DFT results

## hafnium nitride (HfN) [Fm$\bar{3}$m, cubic], freestanding 0.48-nm-thick (110)-oriented thin film, at 300 K, for charge transport in the [001] direction in a slab of 3 atomic planes
RPBE on rescaled r²SCAN geometries results
remark: not checked against measurements
ballistic electrical conductance per unit width with a rigid -0.2 eV shift of the Fermi level: 2.73 G₀/nm
ballistic electrical conductance per unit width with a rigid -0.1 eV shift of the Fermi level: 2.99 G₀/nm
ballistic electrical conductance per unit width with a rigid +0.1 eV shift of the Fermi level: 3.76 G₀/nm
ballistic electrical conductance per unit width with a rigid +0.2 eV shift of the Fermi level: 3.88 G₀/nm

## Ti [P63/mmc], interstitial He, most stable site, He next to 3 Ti
DFT (r2SCAN) results
Bader charge on He: -0.23 e
volume of the He atom's Bader basin: 4.4 Å³

## amorphous In-Zn oxide (In:Zn = 5:1), O atom (neighbours In at 2.09 Å (which has 6 O), In at 2.11 Å (6 O), In at 2.19 Å (5 O); 3.45 Å from the defect) at an O vacancy (charge 0; the missing O was bonded to 4 In; nearest metals In at 2.1 Å, In at 2.2 Å, In at 2.6 Å, In at 2.7 Å and Zn at 3.3 Å), 1 eV broadening, energy scale calibrated to ZnO's measured peak
r²SCAN with a full core hole results
remark: such values missed their lab check; a learned potential made the glass; the structure isn't a minimum in HSE06
leading-edge position of the O K-edge XAS at σ$_{abs}$ = 0.25 Mb: 530.48 eV
absorption-weighted mean photon energy ⟨E⟩ at the O K edge from 528 to 548 eV: 538.22 eV
E$_{peak}$ (O K-edge XAS, peak 1 of 2): 532.7 eV
E$_{peak}$ (O K-edge XAS, 2nd of 2 peaks): 539.5 eV

## hydroxylated MgO(111), with 13.1 bridging OH per nm², reaction O-H* + O-Mg(OH)* → (O)2Mg* + H2O (condensation; following O-H* + MgCp2 → O-Mg(C5H5)* + CpH and then O-Mg(C5H5)* + H2O → O-Mg(OH)* + CpH; the grafted Mg is bonded to one O and two OH of the surface), simulation box cross-sectional area: 0.91 nm2
RPBE//r²SCAN+rVV10 results
remark: not checked against measurements; other bonds change too
reaction energy to the separated products: 1.96 eV

## ruthenium monosilicide (RuSi) [Pm$\bar{3}$m, cubic], [100] compression with full transverse and shear relaxation
RPBE results
remark: past the first instability in r2SCAN
compressive Cauchy stress at a compressive strain of 12%: 73.5 GPa
compressive Cauchy stress at a compressive strain of 14%: 85.3 GPa
compressive Cauchy stress at a compressive strain of 16%: 87.7 GPa
compressive Cauchy stress at a compressive strain of 17%: 87.1 GPa
compressive Cauchy stress at a compressive strain of 18%: 83.5 GPa

## cleavage of the Si–O bond in the Zr silicate model cluster SiF$_{3}$-OZr(OH)$_{3}$ by aqueous OH⁻, plus 3 explicit H2O, etchant conc. 1 M, proceeding associatively
LC-ωPBE-D3(BJ)/SMD//B3LYP-D4 results
remark: this method missed its lab check; includes the metal's uptake of water; the metal may hold too few waters; forms with a further bridge, which can be much lower, were left out
Gibbs energy ΔG at 25 °C of the third intermediate (an adduct) referenced to infinitely separated reactants: -83.1 kJ/mol
G$_{rel}$ of the 4th TS (Si–O bond-breaking step, 25 °C, separated reactants as reference): -46.0 kJ/mol
ΔG of the product complex vs. separated reactants (25 °C): -78.3 kJ/mol

## reaction HI* → H* + I* on Si-terminated PtSi(011) (axes b < a < c) precovered with 6.3 I per nm², slab area 1.58 × 10⁻¹⁴ cm² per cell
harmonic transition-state theory on optB88-vdW//rev-vdW-DF2 results
remark: the same calculation in rev-vdW-DF2 missed its lab check on clean surfaces' barriers; the surface itself rearranges
200 °C forward rate constant, log10(k/s⁻¹): 2.1
300 °C forward rate constant, log10(k/s⁻¹): 3.7
400 °C forward rate constant, log10(k/s⁻¹): 4.9
log10 of the reverse reaction rate per site in s⁻¹ at unit coverages and 300 °C: 6.0
log10 of the reactive sticking coefficient at 300 °C, neglecting site blocking by the layer: -8.4

## WSi2 [I4/mmm], 0.2 at.% excess Si
PBEsol + transition-state theory with r²SCAN vibrations results
remark: the same calculation in r2SCAN missed its lab check on diffusion in compounds; a lower path may exist; may not be converged with the cell's size
diffusion activation energy Q in the c direction at 300 °C for net transport of entire formula units (not tracer diffusion): 7.41 eV
base-10 logarithm of the formula-unit diffusion coefficient for net, non-tracer transport parallel to c, in cm²/s, at 100 °C: -99.5
base-10 logarithm of the formula-unit diffusion coefficient for net, non-tracer transport parallel to c, in cm²/s, at 300 °C: -64.9
base-10 logarithm of the formula-unit diffusion coefficient for net, non-tracer transport parallel to c, in cm²/s, at 400 °C: -55.2